| crystal | symmetry | case | method | calculated widest band gap in the vicinity of the Fermi level [eV] | calculated E_gap (HOMO-LUMO) [eV] | net spin magnetic moment per cell [Bohr magnetons] | largest atomic spin magnetic moment [Bohr magnetons] |
|---|---|---|---|---|---|---|---|
| Rb2OsO2F4 | C2/m, monoclinic | N atom occupying an O lattice site, 1-in-8 replacement | PBE0 | 2.874 | 2.874 | 1 | 0.889 |